{"formula": "Mg4Se3S", "sg": "P-43m", "xc": "DD-RSH-CAM with spin-orbit coupling", "calculated energy band gap [eV]": 4.59}